DFT results

Task: estimate the RPBE//rev-vdW-DF2 result for the reaction CCHCHCO* → CCHCHC* + O* on Rh(211) (remark: not checked against measurements).
Answer: reaction energy (each species adsorbed separately) -0.21 eV

Task: estimate the DD-PBE0 on HSE06 geometries result for the C_Si–O_i pair in α-quartz SiO2 (charge +1, spin 1/2, about C1 symmetry, nucleus: Si with 4 O at 1.61 to 1.62 Å, 3.75 Å from the atom with the most spin) (remark: the isotropic part lacks core polarization).
Answer: isotropic ²⁹Si hyperfine coupling a -0.36 MHz and axial ²⁹Si hyperfine coupling b (A∥ = a + 2b) -0.29 MHz